Compound; Case; Theory; Remark; Change in apparent activation energy relative to the clean surface, both measured from the gas phase [eV]
reaction Co(tmeda)Cl2* → Co(tmeda)Cl* + Cl* on Si-terminated CoSi2(111) precovered with 5.4 CH3 per nm²; 1.49 nm² cell, tmeda: tetramethylethylenediamine; r2SCAN+rVV10//rev-vdW-DF2; "the same calculation in rev-vdW-DF2 missed its lab check on clean surfaces' barriers; the surface itself rearranges; the barrier may be too low, as DFT didn't follow the whole path; the clean surface was searched harder than the layer"; 0.53
CH₃OH* → CH₂OH* + H* on Cp-precovered Rh(111) (1.9 Cp/nm²); simulation cell of 1.57 nm² in the surface plane; r2SCAN+rVV10//rev-vdW-DF2; "the same calculation in rev-vdW-DF2 missed its lab check on clean surfaces' barriers; the slab's lower magnetic state isn't used; it binds differently on the clean surface; the clean surface's cell may differ in width"; 0.16
SiH(CH₃)₃* → Si(CH₃)₃* + H* on Cp-precovered Mo(110) (2.3 Cp/nm²); simulation cell of 1.75 nm² in the surface plane; RPBE//rev-vdW-DF2; "the clean surface's value is doubtful; the clean surface's cell may differ in width"; 0.09
reaction Si₂H₆* → SiH₃SiH₂* + H* on Si-terminated tetragonal MoSi₂(112) precovered with 1.8 C₆H₆ per nm²; simulation cell of 1.65 nm² in the surface plane; RPBE//rev-vdW-DF2; "DFT didn't follow the whole path; the clean surface's cell may differ in width; it binds differently on the clean surface"; 0.13
reaction Ni(dmap)2* → Ni(CH3N(CH3)CHCH(CH3)O)(dmap)* + H* on Ni/Si-terminated NiSi(111) precovered with 1.3 dmap per nm²; 1.54 nm² cell, dmap: 1-dimethylamino-2-propoxide; r2SCAN+rVV10//rev-vdW-DF2; "the same calculation in rev-vdW-DF2 missed its lab check on clean surfaces' barriers; the clean surface was searched harder than the layer; further bonds break past the saddle"; 0.14
reaction Al(CH3CH(CH2)CH3)3* → Al(CH3CH(CH2)CH3)2* + CH3CH(CH2)CH3* on Al-terminated RuAl(100) precovered with 1.9 tmm per nm²; 1.61 nm² cell, tmm: trimethylenemethane; RPBE//rev-vdW-DF2; "the clean surface was searched harder than the layer; it binds differently on the clean surface"; 1.63
the reaction Ni(CH2CHCH2)(Cp)* → Ni(cyclo[CCHCHCHCH])(CH2CHCH2)* + H* on Al/Ni-terminated NiAl(110) precovered with 3.0 (Cp) per nm²; 1.64 nm² cell; rev-vdW-DF2; "this method missed its lab check on clean surfaces' barriers; the clean surface's cell may differ in width"; 0.94
reaction Al(CH₃)₂Cl* → Al(CH₃)Cl* + CH₃* on the Al/Sc termination of Al₃Sc(111) precovered by Cp at 3.0 per nm²; simulation cell of 2.03 nm² in the surface plane; rev-vdW-DF2; "this method missed its lab check on clean surfaces' barriers; the surface itself rearranges; may include a further rebuilding of the surface; the clean surface's cell may differ in width"; 0.95
elementary step HCOOH* ⟶ HCOO* + H* on a Ru(0001) surface precovered with hexafluoroacetylacetonate at 1.3 nm⁻²; 1.59 nm² cell, hfac: hexafluoroacetylacetonate; RPBE//rev-vdW-DF2; the clean surface's cell may differ in width; 0.05
elementary step SiH₂Cl₂* → SiH₂Cl* + Cl* on the Si termination of NbSi₂(101̄2) at 6.5 nm⁻² Br precoverage; simulation cell of 1.53 nm² in the surface plane; optB88-vdW//rev-vdW-DF2; "the same calculation in rev-vdW-DF2 missed its lab check on clean surfaces' barriers; the surface itself rearranges; the layer rearranges into a higher form than its reference, and a lower one may exist; only an estimate, as no saddle converged; it binds differently on the clean surface"; 1.51
elementary step SiCl₄* → SiCl₃* + Cl* on the Si termination of Mo₃Si(110) at 5.9 nm⁻² I precoverage; simulation cell of 1.35 nm² in the surface plane; r2SCAN+rVV10//rev-vdW-DF2; "the same calculation in rev-vdW-DF2 missed its lab check on clean surfaces' barriers; the layer rearranges into a higher form than its reference, and a lower one may exist; DFT didn't follow the whole path; the clean surface's value is doubtful"; 2.67
dissociation of adsorbed Al(C₂H₅)₃ into adsorbed Al(C₂H₅)₂ and C₂H₅ on the Al-terminated θ-CuAl₂(001) surface bearing 2.2 hfac per nm²; 1.83 nm² cell, hfac: hexafluoroacetylacetonate; rev-vdW-DF2; "this method missed its lab check on clean surfaces' barriers; the barrier may be too high, as the path starts above the reactants' lowest state; the surface itself rearranges; counts from the reactant's rearranged layer; the top may be too high, as its layer is in a higher form than the reactant's; the search may have missed a lower arrangement of the layer; only an estimate, as no saddle converged; it binds differently on the clean surface; the clean surface's cell may differ in width"; 0.82
reaction SiH₂Cl₂* → SiHCl₂* + H* on Si-terminated tetragonal WSi₂(112) precovered with 9.6 CO per nm²; simulation cell of 1.24 nm² in the surface plane; optB88-vdW//rev-vdW-DF2; "the same calculation in rev-vdW-DF2 missed its lab check on clean surfaces' barriers; the layer has a lower arrangement that the search missed; the surface itself rearranges; counts from the reactant's rearranged layer; the top may be too high, as its layer is in a higher form than the reactant's; the search may have missed a lower arrangement of the layer; may include a further rebuilding of the surface; the layer is metastable; only an estimate, as no saddle converged; it binds differently on the clean surface"; 1.74
bond-breaking step CH₃CH₂OH* → CH₃CHOH* + hydrogen adatom on iridium (111) with a preadsorbed CH₂CHCH₂ density of 2.9 nm⁻²; simulation cell of 1.03 nm² in the surface plane; optB88-vdW//rev-vdW-DF2; "the same calculation in rev-vdW-DF2 missed its lab check on clean surfaces' barriers; it binds differently on the clean surface"; 0.47
reaction Ti(N(CH3)2)2Cl2* + H* → Ti(N(CH3)2)2Cl* + HCl* on Si-terminated C54-TiSi2(111) precovered with 13.9 H per nm²; simulation cell of 1.36 nm² in the surface plane; optB88-vdW//rev-vdW-DF2; "the same calculation in rev-vdW-DF2 missed its lab check on clean surfaces' barriers; the barrier may be too high, as the path starts above the reactants' lowest state; the surface itself rearranges; the layer rearranges into a higher form than its reference, and a lower one may exist; may include a further rebuilding of the surface; it binds differently on the clean surface"; 1.48
AlH(CH₃)₂* → AlH(CH₃)* + CH₃* on the (110) face of IrAl, Al/Ir-terminated, with 2.9 PF₃ nm⁻² preadsorbed; simulation cell of 1.02 nm² in the surface plane; optB88-vdW//rev-vdW-DF2; "the same calculation in rev-vdW-DF2 missed its lab check on clean surfaces' barriers; the layer rearranges into a higher form than its reference, and a lower one may exist; the clean surface was searched harder than the layer"; 0.19
surface reaction SiH₂I₂* → SiHI₂* + H* over CoSi(100) (Co/Si termination) at an iPr-amd coverage of 1.3 per nm²; 1.56 nm² cell, iPr-amd: N,N'-diisopropylacetamidinate; r2SCAN+rVV10//rev-vdW-DF2; "the same calculation in rev-vdW-DF2 missed its lab check on clean surfaces' barriers; the slab's lower magnetic state isn't used; the clean surface's cell may differ in width; the clean surface's value is doubtful"; -0.16
the reaction Ti(N(CH3)2)2Cl2* → Ti(N(CH3)2)2Cl* + Cl* on Al-terminated γ-TiAl(110) precovered with 7.3 CH3 per nm²; 1.37 nm² cell; r2SCAN+rVV10//rev-vdW-DF2; "the same calculation in rev-vdW-DF2 missed its lab check on clean surfaces' barriers; the barrier may be far too high, as the path may not begin at the reactant's lowest pose; the surface itself rearranges; counts from the reactant's rearranged layer; the slab's lower magnetic state isn't used; it binds differently on the clean surface"; 1.85
reaction SiH₂I₂* → SiHI₂* + H* on Si-terminated PtSi(011) (axes b < a < c) precovered with 6.3 I per nm²; simulation cell of 1.58 nm² in the surface plane; optB88-vdW//rev-vdW-DF2; "the same calculation in rev-vdW-DF2 missed its lab check on clean surfaces' barriers; it binds differently on the clean surface"; 1.73
reaction CH₂CHCH₂* → CH₂CHCH* + H* on Ni-terminated δ-Ni₂Si(100) (axes b < a < c) precovered with 11.5 Si per nm²; simulation cell of 1.05 nm² in the surface plane; rev-vdW-DF2; "this method missed its lab check on clean surfaces' barriers; the barrier may be too high, as the path starts above the reactants' lowest state; the surface itself rearranges"; -0.02